Calculated properties

formula & space group & theory & remark & Pugh's ratio B/G & longitudinal sound velocity [km s⁻¹] & transverse sound velocity [km s⁻¹] & average sound speed v$_{avg}$ [km s⁻¹] & θ$_{D}$ [K] & κ$_{L}$,min [W/m·K] \\
\hline
trigonal Sc$_{3}$PdCu$_{8}$ & P3m1, trigonal & DFT (r2SCAN) & metallic, and in good metals electrons carry most of the heat & 2.55 & 5.16 & 2.62 & 2.93 & 362 & 0.99 \\
monoclinic Na$_{4}$FeO$_{3}$ & Cc, monoclinic & r2SCAN+U & - & 2.21 & 5.45 & 2.90 & 3.24 & 393 & 1.0 \\
orthorhombic Rb$_{2}$Pt$_{3}$S$_{4}$ & Fmmm, orthorhombic & r2SCAN+rVV10 & - & 2.77 & 2.72 & 1.34 & 1.51 & 155 & 0.36 \\
cubic K$_{2}$MnVF$_{6}$ & Fm-3m, cubic & r2SCAN+U & - & 2.19 & 5.88 & 3.13 & 3.50 & 428 & 1.1 \\